HSE06 on r²SCAN geometries run on low-density non-crystalline InGaZnO4 (mass density 5.53 g/cm³), In atom (bonded to 5 O; 3.84 Å from the defect) at interstitial H (charge -1; as a hydroxyl; nearest metals Zn at 2.4 Å, Zn at 2.5 Å, Zn at 2.6 Å, In at 3.3 Å and Ga at 3.4 Å) (remark: such values missed their lab check, which had only other elements; a learned potential made the glass; it may ionize in a larger cell; metals trap two of the electrons, and in HSE06 such forms are almost never as stable as charge +1; includes a lasting rearrangement of the glass) finished: ¹¹⁵In NMR quadrupolar coupling parameter C_Q = 287 MHz